Simulation summary

[r2SCAN meta-GGA] GaOF (P2₁/c, no. 14): ΔE_hull = 40 meV/atom, cohesive energy Ec = 4.60 eV atom⁻¹, D_calc = 4.93 g/cm3
[r²SCAN+rVV10 shifted to the HSE06 gap] K2BiScSe4 (P2/m): static index of refraction (electronic only) = 2.67, high-frequency dielectric constant = 7.13, refractive index at 589 nm = 2.99, birefringence in the long-wavelength limit = 0.338, birefringence at 589 nm = 0.551, direct absorption edge (α = 1 μm⁻¹) = 2.78 eV